{"formula": "CF2CO/Ir(211)", "xc": "RPBE//rev-vdW-DF2", "remark": "the same calculation in rev-vdW-DF2 missed its lab check", "adsorbate binding energy (negative = attractive) [eV]": -2.12, "ΔE_form (ref. H2O(g), CH4(g), HF(g), H2(g)) [eV]": 4.87}
{"formula": "nitrogen substituting for oxygen in amorphous indium gallium zinc oxide (In:Ga:Zn = 4:2:3)", "xc": "DD-PBE0", "remark": "a learned potential made the glass; not checked against measurements, and a related check on crystals missed; a single hole may be bound too weakly", "standard deviation over sites of the effective correlation energy U [eV]": 0.52}
{"formula": "monoclinic IGZO", "sg": "P2/m", "case": "Al_Ga-Al_Ga, Ga and Zn ordered in rows, charge 0, atom: Al with 5 O at 1.81 to 2.07 Å, part of the defect", "xc": "DFT (r2SCAN)", "ground-state partial charge on aluminum from Bader analysis [e]": 2.50}
{"formula": "gas-phase electron-impact dissociative ionization e + MoO2Cl(NH2) → MoO2(NH2)⁺ + Cl + 2e", "xc": "B2GP-PLYP-D3(BJ)//ωB97X-D3(BJ)", "remark": "not checked against measurements", "Eth (thermochemical, 0 K) [eV]": 12.68}
{"formula": "gas-phase reaction WF6(NH2Me) → WF6 + MeNH2", "xc": "a collision-limit estimate on ωB97M(2)//PBE0-D3(BJ)", "remark": "not checked against measurements", "log10 of an upper bound on the high-pressure rate constant in s⁻¹ at 200 °C": 11.2, "log10 of an upper bound on the high-pressure rate constant in s⁻¹ at 300 °C": 12.4}
{"formula": "the aqueous equilibrium [In(H2O)6]³⁺ + NH2OH ⇌ [In(NH2OH)(H2O)5]³⁺ + H2O", "case": "ligand, in any protonation state: hydroxylamine", "xc": "ωB97M-V/SMD//B3LYP-D4 with 12 explicit outer waters plus a DLPNO-CCSD(T) correction found without them", "remark": "the same calculation in ωB97M-V/SMD missed its lab check; the method's mean absolute error on like measurements is 2.3 log units", "log10 K_assoc at T = 25 °C": 4.0}
{"formula": "B + In system (two neutral atoms in free space)", "case": "screened-to-unscreened ratio of the internuclear potential, for the lowest state found", "xc": "scalar-relativistic r2SCAN", "remark": "not checked against measurements", "screening function χ at an internuclear separation of 1.5 Å": 0.00178, "screening function χ at an internuclear separation of 1.6 Å": 0.000857, "screening function χ at an internuclear separation of 1.8 Å": -0.000354, "screening function χ at an internuclear separation of 2 Å": -0.000964}
{"formula": "single Ne atom interacting with a perfect free-standing monolayer of 1H-WS2", "case": "activated complex for permeation", "xc": "r2SCAN+rVV10", "highest harmonic wavenumber of the guest with the sheet frozen [1/cm]": 494, "2nd highest harmonic normal-mode frequency of the guest with all host atoms fixed [1/cm]": 483, "real wavenumber along the path with the sheet held still [cm-1]": 202}
{"formula": "m-hafnium dioxide", "case": "O_i defect, spin state with total moment 1 μB for defect charge -1 and 0 μB for defect charge -2", "xc": "HISS", "remark": "one charge is never the lowest (negative U); the host also self-traps holes; such values missed their lab check", "vertical photoluminescence energy for hole capture at charge -2 [eV]": 0.90, "vertical optical transition energy for hole ionization at q = -1 [eV]": 4.67}
{"formula": "interstitial C near the interface of SiO2 with the polar 4H-SiC faces, (0001) and (000-1)", "case": "6.1 Å into the 4H-SiC from interface 2, the C face, (000-1), of 4H-SiC against SiO2, bonded to 1 C + 2 Si at charge +2, bonded to 4 Si at charge -2", "xc": "TASK", "remark": "one site in one model; a lower state of another sort isn't counted; the same calculation in HSE06 missed its lab check", "effective U for charge state +1 [eV]": 0.71}
{"formula": "clean C54-TiSi2(001) slab", "case": "surface Si atom (bonded to 2 Si and 4 Ti, and to C of the adsorbate; 0.1 Å above the adsorbate-free surface's top heavy atom) beside intact adsorbed EtCOOH, coverage = 0.64/nm2", "xc": "r2SCAN+rVV10", "remark": "the thin slab distorts; the surface is metastable, as it has a lower form; a bond of the surface opens", "length of the shortest silicon–silicon bond [Å]": 2.50, "maximum Si–Si bond length [Å]": 2.56, "minimum Si–Ti bond length [Å]": 2.62, "maximum Si–Ti bond length [Å]": 2.89, "bond length between surface Si and adsorbate C [Å]": 1.99}
{"formula": "clean GaAs(001)-β2(2×4)", "case": "reaction In(CH3)3(g) → In(CH3)2* + CH3* (dissociative adsorption) at the two atoms of one dimer (bare As and bare As), the dimer is a top one, 2.55 nm² cell", "xc": "HSE06-D3(BJ)//r2SCAN+rVV10", "remark": "not checked against measurements", "ΔE_ads before reaction (negative if bound) [eV]": -0.86, "reaction energy ΔE, separated reactants → product [eV]": -1.75}
{"formula": "a free-standing (-101) film of 8 cation layers cut from monoclinic (P21/c) ZrO2", "case": "with 1 × (3 O replaced by 2 N) on each face per 35 Å² cell", "xc": "HSE06 on r2SCAN+rVV10 geometries", "remark": "not checked against measurements; the k-mesh can miss a band edge", "mean ionization potential (IP) of the top and bottom surfaces [eV]": 6.94, "electron affinity χ (two-surface average) [eV]": 2.17, "theoretical band gap (counting any surface states) [eV]": 4.76}
{"formula": "a-SiO2 (4.1 OH/nm²)", "case": "reaction O-H* + RuCp2 → O-Ru(C5H5)* + CpH (RuCp2 = bis(cyclopentadienyl)ruthenium) at a full inhibitor layer of (dimethylamino)trimethylsilane (bound by SiMe3(NMe2) + H* → SiC3H9* + C2H7N; 2.8 per nm²), less one molecule per cell,, 1.45 nm² supercell, gas pressure 10 Pa", "xc": "transition-state theory on rev-vdW-DF2//r2SCAN+rVV10", "remark": "not checked against measurements; one patch of a glass that a learned potential made; the slab has a lower form; with estimated vibrations", "Arrhenius activation energy referenced to the adsorbed state at 250 °C [eV]": 2.21, "log10 of the first-order rate constant for reaction of the adsorbed species, in s⁻¹, at 250 °C": -9.8, "log kb (base 10, backward reaction, s⁻¹) at 250 °C": 3.2, "Ea for desorption of the gaseous product (Arrhenius, 250 °C) [eV]": 1.37, "base-10 logarithm of the product desorption rate constant in s⁻¹ at 250 °C": 4.8, "base-10 logarithm of the reactive sticking coefficient, 250 °C": -21.0}
{"formula": "an isolated pair of neutral He and I atoms", "case": "lowest electronic state found, head-on collision, by centre-of-mass energy", "xc": "scalar-relativistic PBE0", "remark": "not checked against measurements", "minimum interatomic separation R_min in a collision at 1000 eV [Å]": 0.2899, "minimum interatomic separation R_min in a collision at 3000 eV [Å]": 0.1662}
{"formula": "the reactant complex of the gas-phase protolysis MoCl4 + N2H4 → Mo(NH2NH)Cl3 + HCl", "case": "triplet", "xc": "ωB97X-D3(BJ)", "S − S(separated reactants) at 298 K and 1 bar [J/(mol K)]": -157.3, "Hirshfeld partial charge summed over the first reactant's atoms [e]": -0.21, "net unpaired spin population on the atoms from the first reactant": 1.97}
{"formula": "surface reaction CHCHCHCHCCH(a) → CHCHCH(a) + CHCCH(a) over Si-terminated PtSi(011) (axes b < a < c)", "xc": "harmonic transition-state theory on RPBE//rev-vdW-DF2", "log10 of the forward rate coefficient in s⁻¹ at 200 °C": -3.7, "log10 of the forward rate coefficient in s⁻¹ at 300 °C": -0.8, "log10 of the forward rate coefficient in s⁻¹ at 400 °C": 1.3, "log10 kb (s⁻¹ per site, unit coverages) at 300 °C": -0.3}
{"formula": "wurtzite GaN", "sg": "P63mc", "case": "interstitial P, in the lowest form on its migration path", "xc": "DFT-PBEsol", "remark": "not checked against measurements", "ΔV_rel (q = +3, EF = EV) [Å³]": 19.8, "relaxation volume at charge +3, Fermi level at the bottom of the conduction band [Å³]": 36.6}
{"formula": "the gas-phase dissociative electron attachment e⁻ + HNEt2 → NEt2 + H⁻", "case": "parent molecule: diethylamine", "xc": "ωB97M-V//ωB97X-D3(BJ)", "remark": "not checked against measurements", "Eth (thermochemical, 0 K) [eV]": 3.16}
{"formula": "intact O2 molecule in the interstitial space of amorphous In–Ga–Zn oxide (In/Ga/Zn = 1/2/1)", "case": "at a site beside a void where it rests at charge 0 as a triplet O2 molecule, with O bonded to In at 2.59 Å, and O bonded to In at 2.45 Å, Fermi level at the conduction band minimum, against O2 gas", "xc": "HSE06 (relaxed in HSE06)", "remark": "a learned potential made the glass; not checked against measurements, and a related check on crystals missed; without dispersion; one site in one model", "defect formation energy, q = 0 [eV]": 0.71, "defect formation energy, q = -2 [eV]": -1.22}
{"formula": "F on O's site in a stack of amorphous HfO2 between TiN(111) electrodes with 5.2 more O per nm²", "case": "1.9 Å from the electrode's outer plane at interface 1, at a site bonded to 1 Hf + 3 Ti, 8.6×10¹³ per cm²", "xc": "DFT-PBEsol", "remark": "one site in one model; the defect moves or rebonds away from this site; includes a wider rearrangement of the stack; not checked against measurements", "E_form (EF = electrode Fermi level, μ referenced to molecular F2 and O2) [eV]": -0.96}
{"formula": "gas-phase protolysis Ni(CH2CHCH2)Cp + HCOOH → Ni(CH2CHCH2)(HCOO) + CpH", "xc": "transition-state theory with Eckart tunneling on r2SCAN-D4//ωB97X-D3(BJ)", "remark": "the same calculation in ωB97M-V missed its lab check on rates; part of the path wasn't followed, so the barrier may be higher", "log10 k_HPL at 100 °C (k in cm³/molecule/s)": -21.2, "log10 k_HPL at 200 °C (k in cm³/molecule/s)": -19.8, "log10 k_HPL at 300 °C (k in cm³/molecule/s)": -18.9, "log10 k_HPL at 400 °C (k in cm³/molecule/s)": -18.2}
{"formula": "decomposition of the NH adsorbate to H and N adatoms on aluminum-terminated Al3Ta(110)", "xc": "rev-vdW-DF2", "remark": "not checked against measurements", "ΔE of reaction with adsorbates at infinite separation [eV]": 0.96}
{"formula": "the gas-phase reaction Rh(CH2CHCH2)3 → Rh(CH2CHCH2) + CH2CHCH2CH2CHCH2", "xc": "PBE0-D3(BJ)", "remark": "the same calculation in ωB97M-V missed its lab check on main-group barriers; the saddle lies below the separated products", "one-step enthalpy of activation, 298 K [kJ mol⁻¹]": 113.9, "Eyring activation entropy at 298 K and 1 bar (single step) [J/(mol K)]": -9}
{"formula": "gas-phase dissociative electron attachment e⁻ + MgCp(SH) → MgCp⁻ + SH", "xc": "PBE0-D3(BJ)//ωB97X-D3(BJ)", "remark": "not checked against measurements", "Eth (thermochemical, 0 K) [eV]": 2.64}
{"formula": "NH2 adlayer on the Al-terminated RuAl (100) facet", "case": "cell cross-section 1.07 nm^2", "xc": "rev-vdW-DF2", "remark": "not checked against measurements", "average formation energy per adsorbate with respect to NH3 and H2 gases, 0.9 adsorbates/nm² [eV]": -1.09, "average formation energy per adsorbate with respect to NH3 and H2 gases, 3.7 adsorbates/nm² [eV]": -1.03, "average formation energy per adsorbate with respect to NH3 and H2 gases, 5.6 adsorbates/nm² [eV]": -0.97, "average formation energy per adsorbate with respect to NH3 and H2 gases, 7.4 adsorbates/nm² [eV]": -0.92, "average formation energy per adsorbate with respect to NH3 and H2 gases, 12.1 adsorbates/nm² [eV]": -0.55, "average formation energy per adsorbate with respect to NH3 and H2 gases, 14.9 adsorbates/nm² [eV]": -0.15}
{"formula": "Si", "sg": "Fd-3m", "case": "recoiling Si atom, bonded to 4 Si, 144-atom cell at 0 K, kicked along [0.29 0 -1], 44° from pointing at a bonded neighbour, on a line that passes 1.4 Å from the Si atom 4.3 Å ahead", "xc": "r2SCAN molecular dynamics", "maximum kinetic energy of any atom other than the PKA at a recoil energy of 22.6 eV [eV]": 5.9, "maximum kinetic energy of any atom other than the PKA at a recoil energy of 24.8 eV [eV]": 6.7}
{"formula": "cerium-substituted tetragonal ZrO2 (P42/nmc) with a cation doping level of 12.5% and sequential dopant filling of adjacent cation layers parallel to (100) of the ferroelectric phase", "case": "fully relaxed Zr28Ce4O64 supercell", "xc": "r2SCAN+rVV10", "smallest pseudocubic lattice constant [Å]": 5.122, "length of the middle pseudocubic axis [Å]": 5.123, "longest edge of the pseudocubic cell [Å]": 5.237}
{"formula": "Si-N bond breaking by HF(aq) in SiCN modeled as a Si(OH)3-N(CH3)2 cluster", "case": "3 additional explicit H₂O, etchant at 1 mol L⁻¹, associative reaction path", "xc": "ωB97M-V/SMD//B3LYP-D4", "remark": "this method missed its lab check; ωB97M-V's Si-N barriers are far below those from measured etch rates", "ΔG‡ component at 25 °C from the electronic energy in vacuum [kJ mol⁻¹]": 46.4, "implicit solvation term in ΔG‡ (25 °C) [kJ mol⁻¹]": -12.1, "zero-point vibrational energy (ZPVE) contribution to the Gibbs energy of activation at 25 °C [kJ mol⁻¹]": -11.3, "thermal enthalpy contribution to the Gibbs free energy of activation at 25 °C [kJ mol⁻¹]": 2.3, "entropic contribution (−TΔS‡) to the Gibbs free energy of activation at 25 °C [kJ mol⁻¹]": -6.9}
{"formula": "pristine Cu(111)", "case": "one impact of a neutral 25 eV F atom, impact along the surface normal, target point offset 0.1 Å from the highest Cu, lateral distances 0.10 Å to top Cu and 1.36 Å to subsurface Cu (2.1 Å deep), substrate temperature 0 K", "xc": "r2SCAN molecular dynamics", "remark": "not checked against measurements; the pseudopotentials make the closest collision's repulsion too low; one trajectory, not a mean", "number of ruptured substrate bonds in the final configuration": 0.00}
{"formula": "O-site N in amorphous In-Zn mixed oxide ([In]:[Zn] = 5:1)", "case": "site mean", "xc": "DFT (r2SCAN)", "remark": "a learned potential made the glass; not checked against measurements, and a related check on crystals missed; a single hole may be bound too weakly", "(1+/0) donor level below the conduction band [eV]": 0.13, "(0/1−) acceptor level below the conduction band [eV]": -0.09, "(1+/0) donor level above the valence band [eV]": 0.74, "(0/1−) acceptor level above the valence band [eV]": 0.97}
{"formula": "Mn substituting for Cu at the coincidence interface of Al-terminated θ-CuAl2(001) with O-terminated α-quartz SiO2(0001)", "case": "one solute atom per 1.08 nm², matched at 3:5 surface cells, rotated by 15°, SiO2 strained by 3.5% and -0.4%", "xc": "DFT (r2SCAN)", "remark": "not checked against measurements; an idealized interface, with no sites tried inside the SiO2; the partner has distorted; the conductor would break within itself first; the fracture surfaces are metastable; the bare oxygen-rich face may have a lower form", "E_seg^FS, substitutional solute from bulk CuAl2 to the CuAl2 fracture surface (negative = bound) [eV]": 0.08}